Computed values

At the one-shot HSE06 on r²SCAN+rVV10 orbitals and geometries level, a freestanding (101)-oriented ZrO2 thin film 8 cation layers thick, cut from the ferroelectric orthorhombic Pca2_1 phase ([001] polar axis, 1×2 in-plane cell, 1 OH⁻ per 74 Å² cell bound to the positive side, each balanced by one H⁺ bound to the negative side) (remark: this method missed its lab check; sensitive to the arrangement of H; the k-mesh can miss a band edge) shows an E_vac − E_VBM(bulk) at the positive polar surface of 6.84 eV and an ionisation potential from the bulk valence band maximum at the negatively polarised face of 7.67 eV.